DFT results

orthorhombic Hf5Ir6Mg (0 0 1) surface (Immm), slab thickness = 6.5 Å
functional: r2SCAN
mean nearest-neighbour distance: 2.747 Å
slab thickness d between the centres of the outermost atoms: 4.670 Å
separation of the closest pair of atoms: 2.687 Å

MnPd4Al5 (P4/mmm), (110) surface, 6.4 Å film
functional: HSE06
remark: doubtful: it includes the strain energy of another functional's geometry
γ_surf: 1.31 J m-2

tetragonal GePd2Si (P4mm), Pt on the Pd site (Pt_Pd) (10-fold site), 1 of 16 replaced
functional: vdW-DF3-opt1
density of states N(E) averaged over approximately EF ± 0.4 eV: 0.271 states/eV per atom

orthorhombic Ge2SnZr5 (Fmmm), Al on the Sn site (Al_Sn), 1 of 4 replaced
functional: HSE06
density of states N(E) averaged over approximately EF ± 0.4 eV: 0.729 states/eV per atom

tetragonal Ca2InZn2 (P4/mbm), Sn on the In site (Sn_In), 1 of 6 replaced
functional: LDA
remark: doubtful: it includes the strain energy of another functional's geometry
substitutional energy: -0.23 eV

MgYPdAu (F-43m), (110) surface, 11.9 Å film
functional: r2SCAN
mean nearest-neighbour distance: 2.848 Å
slab thickness d between the centres of the outermost atoms: 9.797 Å
separation of the closest pair of atoms: 2.778 Å

triclinic HgS2Tl4 (P-1)
functional: MS-PBEl
remark: doubtful
electron effective mass m*: 0.22 m_e

cubic VW (Fd-3m)
functional: HSE06
density of states N(E) averaged over approximately EF ± 0.4 eV: 0.801 states/eV per atom